Simulation summary

At the PBEsol+D3(BJ) level, a neutral gallium vacancy (VGa) (site 1 of 2) in rhombohedral In2GaP3 (R3) (24-atom simulation cell) (remark: doubtful: the moment doesn't fit the electron count, so bands are partly filled on this k-mesh) shows a net magnetic moment of the simulation cell (spin only) of 1.297 μ_B and a largest local spin magnetic moment μ_spin of 0.114 μ_B. According to r²SCAN+rVV10, a neutral barium-on-strontium antisite defect (BaSr) in triclinic BaSr2CrF8 (P-1) (36-atom simulation cell) has a net magnetic moment of the simulation cell (spin only) of 12 μ_B and a largest local spin magnetic moment μ_spin of 3.277 μ_B. At the TASK level, a neutral hydrogen vacancy (VH) (site 3 of 5) in triclinic InNH5OF4 (P-1) (24-atom simulation cell) shows a net magnetic moment of the simulation cell (spin only) of 1 μ_B and a largest local spin magnetic moment μ_spin of 0.689 μ_B. At the PBEsol level, Sb substituting for Se in KNa4CuO2Se (P4/mmm) (1 in 4) shows a net magnetic moment of the simulation cell (spin only) of 0.999 μ_B and a largest local spin magnetic moment μ_spin of 0.231 μ_B. According to N12, vanadium substituting for aluminum in rhombohedral BiAlO3 (R3c) (doped with 7.14% vanadium) has a net magnetic moment of the simulation cell (spin only) of 1.999 μ_B and a largest local spin magnetic moment μ_spin of 1.746 μ_B. At the r²SCAN level, Mn substituting for Ge (site 5 of 7) in Ge7C (Imm2) (1 in 28) (remark: doubtful: the moment doesn't fit the electron count, so bands are partly filled on this k-mesh) shows a net magnetic moment of the simulation cell (spin only) of 3.505 μ_B and a largest local spin magnetic moment μ_spin of 3.549 μ_B. According to r²SCAN, bismuth substituting for cadmium (BiCd) (site 1 of 2) in monoclinic ordered Cd0.5Zn0.5S (Cm) (1 out of 8) has a net magnetic moment of the simulation cell (spin only) of 1 μ_B and a largest local spin magnetic moment μ_spin of 0.283 μ_B. At the PBEsol level, a neutral strontium-on-niobium antisite defect (SrNb) in double perovskite Sr2CoNbO6 (Fm-3m) (40-atom simulation cell) (remark: doubtful: the moment doesn't fit the electron count, so bands are partly filled on this k-mesh) shows a net magnetic moment of the simulation cell (spin only) of 3.528 μ_B and a largest local spin magnetic moment μ_spin of 0.778 μ_B. According to r²SCAN+D4, phosphorus substituting for oxygen (PO) in monoclinic CaOF (C2/m) (1 out of 8) has a net magnetic moment of the simulation cell (spin only) of 1 μ_B and a largest local spin magnetic moment μ_spin of 0.151 μ_B. According to HSE06, a neutral calcium-on-barium antisite defect (CaBa) in cubic Ba2CaFeO6 (Fm-3m) (30-atom simulation cell) has a net magnetic moment of the simulation cell (spin only) of 12 μ_B and a largest local spin magnetic moment μ_spin of 2.668 μ_B. At the HSE12 level, In substituting for Fe (6-fold site) in Fe3O4 (I41/amd) (1 in 12) shows a net magnetic moment of the simulation cell (spin only) of 51 μ_B and a largest local spin magnetic moment μ_spin of 4.242 μ_B. At the PBEsol level, lanthanum substituting for tantalum (LaTa) in fergusonite yttrium orthotantalate (C2/c) (1 out of 8) shows a net magnetic moment of the simulation cell (spin only) of 2 μ_B. At the HSE06+D3(BJ) level, germanium substituting for gallium (GeGa) (site 4 of 4) in hexagonal ordered GaSe0.25S0.75 (P-6m2) (1 out of 24) (remark: doubtful) shows a net magnetic moment of the simulation cell (spin only) of 1 μ_B. At the r²SCAN level, oxygen substituting for nitrogen (ON) (site 3 of 6) in monoclinic ScAl2B3N6 (Cm) (doped with 8.33% oxygen) shows a net magnetic moment of the simulation cell (spin only) of 1 μ_B and a largest local spin magnetic moment μ_spin of 0.230 μ_B. According to PBEsol+SOC, iron substituting for gallium (FeGa) in chalcopyrite silver gallium diselenide (I-42d) (doped with 25% iron) (remark: doubtful: the moment doesn't fit the electron count, so bands are partly filled on this k-mesh) has a net magnetic moment of the simulation cell (spin only) of 4.803 μ_B, a largest local spin magnetic moment μ_spin of 3.401 μ_B and a largest absolute orbital contribution to an atom's magnetic moment of 0.084 μ_B. At the HSE06+D3(BJ) level, antimony substituting for tantalum (SbTa) in hexagonal TaNb2MoS8 (P-6m2) (1 out of 4) (remark: doubtful) shows a net magnetic moment of the simulation cell (spin only) of 7.74 μ_B. At the r²SCAN+rVV10 level, a neutral monovacancy (VP) (site 3 of 4) in orthorhombic P (elemental phosphorus) (Amm2) (24-atom simulation cell) shows a net magnetic moment of the simulation cell (spin only) of 1 μ_B and a largest local spin magnetic moment μ_spin of 0.282 μ_B. According to SOGGA, neutral lithium at an interstitial site (Li_{i}) in trigonal TlMnSbI6 (P312) (27-atom simulation cell) has a net magnetic moment of the simulation cell (spin only) of 14 μ_B and a largest local spin magnetic moment μ_spin of 4.312 μ_B. At the r²SCAN level, manganese substituting for iridium (MnIr) in trigonal Mg6IrBi2 (P31m) (1 out of 6) (remark: doubtful) shows a net magnetic moment of the simulation cell (spin only) of 3.291 μ_B. At the r²SCAN level, a neutral antimony-on-indium antisite defect (SbIn) (site 4 of 4) in rhombohedral In4Ga3As6Sb (R3m) (42-atom simulation cell) (remark: doubtful) shows a net magnetic moment of the simulation cell (spin only) of 0.250 μ_B and a largest local spin magnetic moment μ_spin of 0.058 μ_B. At the PBEsol+SOC level, carbon substituting for oxygen (CO) (next to 4 La) in cubic La2Zr2O7 (lanthanum zirconium oxide) (Fd-3m) (1 out of 28) shows a net magnetic moment of the simulation cell (spin only) of 1.969 μ_B, a largest local spin magnetic moment μ_spin of 0.694 μ_B and a largest absolute orbital contribution to an atom's magnetic moment of 0.127 μ_B. According to PBEsol+SOC, Cr substituting for In (site 1 of 2) in ε-InSe (P-6m2) (25% Cr) (remark: doubtful: the moment doesn't fit the electron count, so bands are partly filled on this k-mesh) has a net magnetic moment of the simulation cell (spin only) of 3.243 μ_B, a largest local spin magnetic moment μ_spin of 3.139 μ_B and a largest absolute orbital contribution to an atom's magnetic moment of 0.013 μ_B. According to HSE06, a neutral yttrium vacancy (VY) in rhombohedral YZnAsO (R-3m) (32-atom simulation cell) (remark: doubtful) has a net magnetic moment of the simulation cell (spin only) of 0.500 μ_B and a largest local spin magnetic moment μ_spin of 0.102 μ_B. At the PBEsol+SOC level, a neutral sulfur vacancy (VS) in trigonal MnS2O6F2 (manganese(II) fluorosulfate) (P-3) (33-atom simulation cell) (remark: doubtful) shows a net magnetic moment of the simulation cell (spin only) of 8.996 μ_B, a largest local spin magnetic moment μ_spin of 3.145 μ_B and a largest absolute orbital contribution to an atom's magnetic moment of 0.017 μ_B.